First-principles data

crystal & space group & system & theory & remark & result \\
\hline
Pd2GeSi & Pmn21 & Ga substituting for Ge, 25% Ga & PBE+SOC & - & density of states within about 0.4 eV of the Fermi level 0.283 states/eV per atom \\
Rh$_5$Y & P6/mmm, No. 191 & - & PBEsol & - & density of states within about 0.4 eV of the Fermi level 1.233 states/eV per atom \\
LuNbSe4 & P-6m2 & Ta substituting for Nb, under -1% of biaxial strain in the (0001) plane, 1 in 4 & PBE & doubtful & density of states within about 0.4 eV of the Fermi level 0.740 states/eV per atom \\
HfSi$_2$ (hafnium disilicide) & Fddd, No. 70 & - & optB88-vdW & - & density of states within about 0.4 eV of the Fermi level 0.320 states/eV per atom \\
ZrMoSi & Fmmm & - & LDA & - & density of states within about 0.4 eV of the Fermi level 0.743 states/eV per atom \\
TiIrO4 & Cmmm & - & r2SCAN+SOC & - & density of states within about 0.4 eV of the Fermi level 0.350 states/eV per atom \\
Sm-type lithium & - & Cd substitutional ($\mathrm{Cd_{Li}}$) (site 1 of 2), 1 in 48 & PBEsol & - & density of states within about 0.4 eV of the Fermi level 0.463 states/eV per atom \\
Pt$_2$B & P6$_3$/mmc, No. 194 & Ir replacing Pt ($\mathrm{Ir_{Pt}}$), 6.25% Ir & LDA & - & density of states within about 0.4 eV of the Fermi level 0.525 states/eV per atom \\
FeB-type HfSi & Pnma & - & r2SCAN+D3(BJ)-ATM & - & density of states within about 0.4 eV of the Fermi level 0.250 states/eV per atom \\
famatinite (Cu$_3$SbS$_4$) & - & Cd replacing Cu ($\mathrm{Cd_{Cu}}$) (site 1 of 2), 1 in 12 & r2SCAN & - & density of states within about 0.4 eV of the Fermi level 0.277 states/eV per atom \\
AlCu$_6$Ir & P4/mmm, No. 123 & Ni replacing Ir ($\mathrm{Ni_{Ir}}$), 1 in 4 & LDA & - & density of states within about 0.4 eV of the Fermi level 0.368 states/eV per atom \\
GeSiCSn & P6$_3$mc, No. 186 & neutral Si-on-Sn antisite defect ($\mathrm{Si_{Sn}}$), 32-atom cell & r2SCAN & - & density of states within about 0.4 eV of the Fermi level 0.067 states/eV per atom \\
AlCu$_3$Ag$_4$ & Pmm2, No. 25 & - & LDA (VWN) & - & density of states within about 0.4 eV of the Fermi level 0.292 states/eV per atom \\
Sn3Ge2Si & P3m1 & - & PBE & - & density of states within about 0.4 eV of the Fermi level 0.063 states/eV per atom; shear modulus (Hill average) 31.41 GPa; Young's modulus (Hill average) 77.02 GPa; elastic constant C11 93.14 GPa; elastic constant C12 26.52 GPa; elastic constant C13 20.66 GPa \\
NbW2Mo2 & I4mm & Pb substituting for Mo (next to 4 Nb and 4 W), 25% Pb & LDA & - & density of states within about 0.4 eV of the Fermi level 0.761 states/eV per atom \\
B1 hafnium carbide & - & Sc replacing Hf ($\mathrm{Sc_{Hf}}$), 1 in 16 & PBE & - & density of states within about 0.4 eV of the Fermi level 0.154 states/eV per atom \\
alpha-zirconium monosilicide & - & W replacing Zr ($\mathrm{W_{Zr}}$), 25% W & BLYP & - & density of states within about 0.4 eV of the Fermi level 0.512 states/eV per atom \\
Sn$_2$CdAg$_5$ & Pmm2, No. 25 & Mg replacing Cd ($\mathrm{Mg_{Cd}}$), 1 in 4 & r2SCAN+D3(BJ) & - & density of states within about 0.4 eV of the Fermi level 0.245 states/eV per atom \\
MnNb$_4$C$_2$S$_4$ & P2/m, No. 10 & Br replacing S ($\mathrm{Br_{S}}$) (4-fold site), 25% Br & PBEsol & - & density of states within about 0.4 eV of the Fermi level 0.382 states/eV per atom; spin polarisation near the Fermi level -7.53 %; net spin moment of the cell 4.237 μB; largest spin moment on one atom 3.737 μB \\
Ti$_2$Ni & Fm$\bar{3}$m, No. 225 & - & PBEsol & - & density of states within about 0.4 eV of the Fermi level 1.558 states/eV per atom \\
ZrHf$_3$CN$_3$ & I4mm, No. 107 & - & vdW-DF2 & - & density of states within about 0.4 eV of the Fermi level 0.255 states/eV per atom \\
HfTiCN & P4/mmm, No. 123 & neutral N vacancy defect ($\mathrm{Vac_{N}}$), 32-atom cell & SCAN & - & density of states within about 0.4 eV of the Fermi level 0.254 states/eV per atom \\
PtSnSe$_4$ & P$\bar{3}$m1, No. 164 & P replacing Se ($\mathrm{P_{Se}}$) (next to 3 Pt), 25% P & optB88-vdW & - & density of states within about 0.4 eV of the Fermi level 0.323 states/eV per atom \\
NbTaN & P3m1, No. 156 & Bi replacing Nb ($\mathrm{Bi_{Nb}}$), 1 in 9 & PBE+rVV10L & - & density of states within about 0.4 eV of the Fermi level 0.483 states/eV per atom \\
ZrTiNi8As4 & Cmmm & - & LAK & - & density of states within about 0.4 eV of the Fermi level 0.716 states/eV per atom \\
Hf$_2$Si$_2$PI & P4mm, No. 99 & - & PBE & - & density of states within about 0.4 eV of the Fermi level 0.278 states/eV per atom \\
WNbS$_2$Se$_2$ & Pmm2, No. 25 & - & GFN1-xTB (tight binding) & - & density of states within about 0.4 eV of the Fermi level 0.534 states/eV per atom \\
Ru$_3$OsB$_8$ & Amm2, No. 38 & neutral interstitial N atom ($\mathrm{N_{i}}$), 36-atom cell & PBE & - & density of states within about 0.4 eV of the Fermi level 0.210 states/eV per atom \\
NbTa$_3$C$_3$ & R3m, No. 160 & - & PBEsol & - & density of states within about 0.4 eV of the Fermi level 0.331 states/eV per atom \\
Fe2Co & R32 & - & PBE & - & density of states within about 0.4 eV of the Fermi level 1.528 states/eV per atom \\
α-tin monoxide & P4/nmm, No. 129 & Ga replacing Sn ($\mathrm{Ga_{Sn}}$), 1 in 16 & r2SCAN & - & density of states within about 0.4 eV of the Fermi level 0.084 states/eV per atom \\
fcc nickel & - & neutral interstitial H atom ($\mathrm{H_{i}}$), 27-atom cell & LDA & - & density of states within about 0.4 eV of the Fermi level 1.453 states/eV per atom; spin polarisation near the Fermi level -61.47 %; net spin moment of the cell 15.61 μB; largest spin moment on one atom 0.612 μB \\